formula; space group; functional; result
Zn2SrCs2S4; C2/m; r²SCAN; average nearest-neighbor distance for sulfur atoms 2.341 Å
K2HSI; P2_1/m; r²SCAN; average nearest-neighbor distance for sulfur atoms 1.346 Å
Ag2BaSiTe2SSe; Cm; r²SCAN; "average nearest-neighbor distance for sulfur atoms 2.114 Å; average nearest-neighbor distance for tellurium atoms 2.525 Å"
Cd2Ag4Si2SeS7; Pm; HSE; "average nearest-neighbor distance for sulfur atoms 2.138 Å; average nearest-neighbor distance for selenium atoms 2.266 Å"
Al4In2Se5S; Cm; r2SCAN+D3(BJ); "average nearest-neighbor distance for sulfur atoms 2.327 Å; average nearest-neighbor distance for selenium atoms 2.423 Å"
BaAg2SiTeS2Se; Cm; r²SCAN; "average nearest-neighbor distance for sulfur atoms 2.118 Å; average nearest-neighbor distance for tellurium atoms 2.519 Å"
HgBa2S2Br2; C2/m; HSE; average nearest-neighbor distance for sulfur atoms 2.312 Å